PW91 predicts that trigonal AlIn4BN6 (#156) has a calculated smallest direct gap of 0.229 eV. PET-MAD-S 1.6 (machine-learned potential) gives monoclinic Sn2Cu5Ag (#6) an energy of formation of 0.1 eV/atom.